Formula	Case	Functional	Result
isolated neutral Co–Os atom pair	lowest unrestricted SCF solution located	scalar-relativistic r²SCAN	S² expectation value at an internuclear distance of 1.4 Å 0.76; S² expectation value at an internuclear distance of 1.5 Å 8.79; S² expectation value at an internuclear distance of 1.6 Å 8.79; S² expectation value at an internuclear distance of 1.8 Å 8.81; S² expectation value at an internuclear distance of 2 Å 8.82
isolated neutral Ca–Rb atom pair	lowest unrestricted SCF solution located	scalar-relativistic r²SCAN	S² expectation value at an internuclear distance of 0.6 Å 0.75; S² expectation value at an internuclear distance of 0.7 Å 0.75; S² expectation value at an internuclear distance of 0.8 Å 0.76; S² expectation value at an internuclear distance of 0.9 Å 0.76; S² expectation value at an internuclear distance of 1 Å 8.75; S² expectation value at an internuclear distance of 1.1 Å 3.79
isolated neutral H–Cu atom pair	lowest unrestricted SCF solution located	scalar-relativistic r²SCAN	S² expectation value at an internuclear distance of 0.25 Å 0.00; S² expectation value at an internuclear distance of 0.3 Å 0.00; S² expectation value at an internuclear distance of 0.35 Å 0.00; S² expectation value at an internuclear distance of 0.4 Å 0.00; S² expectation value at an internuclear distance of 0.45 Å 0.00; S² expectation value at an internuclear distance of 0.5 Å 0.00
isolated neutral Pd–Xe atom pair	lowest unrestricted SCF solution located	scalar-relativistic r²SCAN	S² expectation value at an internuclear distance of 0.8 Å 2.01; S² expectation value at an internuclear distance of 0.9 Å 0.40; S² expectation value at an internuclear distance of 1 Å 0.00; S² expectation value at an internuclear distance of 1.1 Å 0.00; S² expectation value at an internuclear distance of 1.2 Å 0.00; S² expectation value at an internuclear distance of 1.3 Å 0.00
isolated neutral Ge–Cd atom pair	lowest unrestricted SCF solution located	scalar-relativistic r²SCAN	S² expectation value at an internuclear distance of 0.8 Å 0.00; S² expectation value at an internuclear distance of 0.9 Å 0.00; S² expectation value at an internuclear distance of 1 Å 2.01; S² expectation value at an internuclear distance of 1.1 Å 2.01; S² expectation value at an internuclear distance of 1.2 Å 2.01; S² expectation value at an internuclear distance of 1.3 Å 2.01
an isolated pair of neutral Sc and Ir atoms	lowest electronic state found, spin-unrestricted	scalar-relativistic r²SCAN	S² expectation value at an internuclear distance of 0.7 Å 0.00; S² expectation value at an internuclear distance of 0.8 Å 0.00; S² expectation value at an internuclear distance of 0.9 Å 0.00; S² expectation value at an internuclear distance of 1 Å 0.00; S² expectation value at an internuclear distance of 1.1 Å 0.00; S² expectation value at an internuclear distance of 1.2 Å 0.00
isolated neutral Cu–Pd atom pair	lowest unrestricted SCF solution located	scalar-relativistic r²SCAN	S² expectation value at an internuclear distance of 0.3 Å 0.75; S² expectation value at an internuclear distance of 0.35 Å 0.76; S² expectation value at an internuclear distance of 0.4 Å 3.76; S² expectation value at an internuclear distance of 0.45 Å 0.78; S² expectation value at an internuclear distance of 0.5 Å 0.76; S² expectation value at an internuclear distance of 0.6 Å 0.76
isolated neutral Si–Pb atom pair	lowest unrestricted SCF solution located	scalar-relativistic r²SCAN	S² expectation value at an internuclear distance of 2 Å 2.01; S² expectation value at an internuclear distance of 2.2 Å 2.01
an isolated pair of neutral Ni and Ag atoms	lowest electronic state found, spin-unrestricted	scalar-relativistic r²SCAN	S² expectation value at an internuclear distance of 0.3 Å 0.75; S² expectation value at an internuclear distance of 0.35 Å 0.76; S² expectation value at an internuclear distance of 0.4 Å 3.76; S² expectation value at an internuclear distance of 0.45 Å 0.82; S² expectation value at an internuclear distance of 0.5 Å 0.76; S² expectation value at an internuclear distance of 0.6 Å 0.76
isolated neutral B–Ge atom pair	lowest unrestricted SCF solution located	scalar-relativistic r²SCAN	S² expectation value at an internuclear distance of 1.4 Å 0.95; S² expectation value at an internuclear distance of 1.5 Å 0.97; S² expectation value at an internuclear distance of 1.6 Å 3.75
isolated neutral Be–Xe atom pair	lowest unrestricted SCF solution located	scalar-relativistic r²SCAN	S² expectation value at an internuclear distance of 0.9 Å 2.01; S² expectation value at an internuclear distance of 1 Å 2.01; S² expectation value at an internuclear distance of 1.1 Å 2.01; S² expectation value at an internuclear distance of 1.2 Å 0.00; S² expectation value at an internuclear distance of 1.3 Å 0.00; S² expectation value at an internuclear distance of 1.4 Å 0.00
an isolated pair of neutral Br and Cd atoms	lowest electronic state found, spin-unrestricted	scalar-relativistic r²SCAN	S² expectation value at an internuclear distance of 0.3 Å 0.75; S² expectation value at an internuclear distance of 0.35 Å 0.75; S² expectation value at an internuclear distance of 0.4 Å 1.22; S² expectation value at an internuclear distance of 0.45 Å 1.36; S² expectation value at an internuclear distance of 0.5 Å 1.37; S² expectation value at an internuclear distance of 0.6 Å 0.76